Calculated properties

NbTe2 in R3m by optB88-vdW → near-Fermi-level density of states (DOS, window half-width ≈ 0.2 eV) 1.029 states/eV per atom, average band velocity magnitude at EF 2.403 10⁵ m/s
CaMg3Au4 in P4/mmm by HSE06 → near-Fermi-level density of states (DOS, window half-width ≈ 0.2 eV) 0.258 states/eV per atom
cubic PdZn in P2₁3 by r2SCAN → near-Fermi-level density of states (DOS, window half-width ≈ 0.2 eV) 0.384 states/eV per atom
tetragonal TaAuAg in P4/nmm by r2SCAN → near-Fermi-level density of states (DOS, window half-width ≈ 0.2 eV) 0.385 states/eV per atom, ħω_p (directional average) 5.596 eV, Drude plasma frequency for light polarized in the basal plane 6.316 eV, unscreened plasma frequency along c 3.763 eV, direction-averaged resistivity scaling figure of merit (ρ0λ) 13.03 10⁻¹⁶ Ω m², basal-plane ρλ 10.20 10⁻¹⁶ Ω m²
cubic YGe₃ in Pm3̄m by WC → near-Fermi-level density of states (DOS, window half-width ≈ 0.2 eV) 0.510 states/eV per atom
tetragonal AgCu₂SbTe₄ in I4̄2m, -0.75% biaxial strain in the (110) plane by r²SCAN+D3(BJ) → near-Fermi-level density of states (DOS, window half-width ≈ 0.2 eV) 0.144 states/eV per atom, E(ε) − E(0) 0.889 meV atom⁻¹, average in-plane normal stress (+ tensile, − compressive) -0.656 GPa
Ni3Co in Pm-3m, on the lattice of Ni3Sn by WC → near-Fermi-level density of states (DOS, window half-width ≈ 0.2 eV) 1.831 states/eV per atom, average band velocity magnitude at EF 1.903 10⁵ m/s, electron spin polarization in an energy window around EF -82.81 %, maximum local spin moment 1.978 Bohr magnetons; vs lab value: unstrained Ni3Co (Fm-3m): ordered moment 1.9 μB (for Co, neutron diffraction)
Ca3Cd2 in Immm by r2SCAN → near-Fermi-level density of states (DOS, window half-width ≈ 0.2 eV) 0.770 states/eV per atom, ħω_p (directional average) 4.680 eV, direction-averaged resistivity scaling figure of merit (ρ0λ) 14.40 10⁻¹⁶ Ω m²
orthorhombic ordered W₀.₅Mo₀.₅GeSi in Amm2 by r2SCAN → near-Fermi-level density of states (DOS, window half-width ≈ 0.2 eV) 0.095 states/eV per atom, ħω_p (directional average) 2.344 eV, direction-averaged resistivity scaling figure of merit (ρ0λ) 55.02 10⁻¹⁶ Ω m²
tetragonal BaCdIn₃ in I4̄m2, -2% uniaxial strain along [100] by HSE06 → near-Fermi-level density of states (DOS, window half-width ≈ 0.2 eV) 0.250 states/eV per atom, E(ε) − E(0) 2.415 meV atom⁻¹, stress along the uniaxial loading direction (positive for tension) -1.296 GPa
tetragonal SrZn₂SnGe in I4mm by r2SCAN → near-Fermi-level density of states (DOS, window half-width ≈ 0.2 eV) 0.219 states/eV per atom, ħω_p (directional average) 3.739 eV, Drude plasma frequency for light polarized in the basal plane 4.107 eV, unscreened plasma frequency along c 2.864 eV, direction-averaged resistivity scaling figure of merit (ρ0λ) 28.59 10⁻¹⁶ Ω m², basal-plane ρλ 24.94 10⁻¹⁶ Ω m²
tetragonal ordered TiPtNiIn₀.₅Al₀.₅ in P4̄m2, +0.5% uniaxial strain along [001] by OFR2 → near-Fermi-level density of states (DOS, window half-width ≈ 0.2 eV) 0.791 states/eV per atom